First-principles data

Within r²SCAN+D3(BJ), La₂OsPd (space group Amm2) is found to have a calculated E_gap of 0.00 eV.
Within r2SCAN, Cd2Y6Ga3Si (space group I4mm) is found to have a calculated E_gap of 0.00 eV.
Within WC, MnCoNiMg (space group F4̄3m) is found to have a calculated E_gap of 0.00 eV.
ScZnGa₂ (space group R3̄m) was studied in MS-PBEl, where its calculated E_gap equals 0.00 eV.
Pt₂CdGa (space group P4/mmm) was studied in HISS+SOC, where its calculated E_gap equals 0.00 eV.
Within M05, Ga₃AlN₃P (space group R3m) (biaxially strained by +2% in the (0001) plane, cell otherwise fixed) is found to have a calculated E_gap of 1.74 eV.
Tl₃H₂F (space group Immm) (P = 1.5 GPa) was studied in optB88-vdW, where its calculated E_gap equals 0.00 eV.
AgPt (space group P4/nmm) (superlattice with 2/2 periodicity) was studied in HSE06, where its calculated E_gap equals 0.00 eV.
Rb2PdF6 (space group P-3m1) (at 5 GPa) was studied in HSE06, where its calculated E_gap equals 4.33 eV.
GeSiC (space group Imm2) (+3% axial strain along [100] at fixed cross-section) was studied in HSE12 (remark: doubtful), where its calculated E_gap equals 0.69 eV.
Ba6Se3TeS2 (space group C2/m) (-2% biaxial strain in the (001) plane) was studied in HSE06, where its calculated E_gap equals 2.57 eV.
Ca₂AlGeP (space group P2₁/m) was studied in PBEsol+D3(BJ), where its calculated E_gap equals 0.00 eV.
cubic perovskite BaMoO₃ (-1% [001] uniaxial strain) was studied in OFR2, where its calculated E_gap equals 0.00 eV.
Within r²SCAN+SOC, TaNbW2Mo8 (space group P-1) is found to have a calculated E_gap of 0.00 eV.
CsHS (space group P21/m) (-0.5% biaxial strain in the (010) plane) was studied in PBEsol+D3(BJ)+SOC, where its calculated E_gap equals 3.00 eV.
Y₂ScInN₄ (space group P4/mmm) was studied in HSE06, where its calculated E_gap equals 0.66 eV.